Compound; Case; Functional; Remark; Result
OH-terminated α-cristobalite SiO2(101) with 4.9 single Si-OH groups per nm²; band of the O-H stretch of hydrogen-bonded OH bonded to Hf and Si (one mode per cell) at the reacting site after the step O-H* + HfI4 → O-HfI3* + HI, 1.6 nm² cell; PBEsol; the product may have lower forms; mean length of the stretching bonds 1.002 Å
otherwise H-covered Si(110); "band of the Si-H stretch of SiH bonded to three Si (the lower in wavenumber of 2 such; one mode per cell) at the reacting site after the step GaCl3(g) → GaCl2* + Cl* (at two bonded surface atoms (bare Si and bare Si)), 1.3 nm² cell"; PBEsol; the product may have lower forms; mean length of the stretching bonds 1.513 Å
pristine Ir(111) slab; band of the Ir-O stretch of O bonded to Ir and Mo (2 modes per cell) at the reacting site after the step MoO2Cl2 → MoO2Cl* + Cl*, 1.0 nm² cell; PBEsol; the product may have lower forms; mean length of the stretching bonds 2.098 Å
NH2/NH-terminated β-Si3N4(0001) (6.0 NH2 nm⁻², 6.0 NH nm⁻²); "band of the antisymmetric C-H stretch of CH3 bonded to N (the lower in wavenumber of 2 such; 2 modes per cell) at the reacting site after the step N-H* + Mo(NtBu)2(NMe2)2 → N-Mo(NtBu)2(NMe2)* + HNMe2, 1.5 nm² cell"; r²SCAN+rVV10; the product may have lower forms; "mean length of the stretching bonds 1.100 Å; Cartesian force constant between the bond's two atoms (along the bond) 27.7 eV/Å²"
bare Rh(111); "band of the C-C stretch of CH bonded to two C and Rh (mixed with the bend of CH bonded to two C and Rh; the highest in wavenumber of 3 such; 2 modes per cell) at the reacting site after the step RuCp2 → Ru(C5H5)* + C5H5*, 1.0 nm² cell"; PBEsol; the product may have lower forms; mean length of the stretching bonds 1.463 Å
amorphous InGaZnO4 with 6.9 OH/nm²; "band of the Ga-O stretch of OH bonded to Ga (the lower in wavenumber of 2 such; one mode per cell) at the reacting site after the step O-H* + AlMe3 → O-AlMe2* + CH4, 1.2 nm² cell"; PBEsol; "one small patch, and a learned potential made the glass; the product may have lower forms"; mean length of the stretching bonds 1.830 Å